DFT results

With PBE+U, we obtain for tetragonal Cs₄CuVF₈ (space group I4/mcm) a heat of formation of -2.8 eV atom⁻¹.
Calculations on orthorhombic HfNb₇C₂N₆ (space group Pmm2) with r²SCAN yield a heat of formation of -1.1 eV atom⁻¹.
With r²SCAN, we obtain for cubic AgWO₃ (space group Pm-3m) a heat of formation of -1.6 eV atom⁻¹.
With r2SCAN+D3(BJ), we obtain for monoclinic ordered InSe₀.₆₂₅S₀.₃₇₅ (space group Cm) a heat of formation of -0.7 eV atom⁻¹.
Calculations on Li6SiWS8 (space group P-42m) with PET-MAD-S 1.6 (machine-learned potential) yield a heat of formation of -1.1 eV atom⁻¹.
With PET-OMat-S (machine-learned potential), we obtain for rhombohedral CuAlNCl (space group R3m) a heat of formation of -0.1 eV atom⁻¹.
With LDA, we obtain for trigonal Sb₃Ga₃N₄As₂ (space group P3m1) a heat of formation of 0.2 eV atom⁻¹.
With SevenNet-0 (machine-learned potential), we obtain for tetragonal LuY₂O₄Cl (space group P4/mmm) a heat of formation of -3.3 eV atom⁻¹.